DFT results

At the PBEsol on HSE06 geometries level, the Mg–vacancy complex (Mg(In)–V(In)) in bixbyite In2O3 (charge 0, spin 1, on the In site with 6 O at a mean 2.18 Å and the In site with 6 O at a mean 2.19 Å, about C1 symmetry) shows a net spin on all the In atoms of 0.01 electrons, a net spin on all the Mg atoms of 0.00 electrons and a net spin on all the O atoms of 1.99 electrons.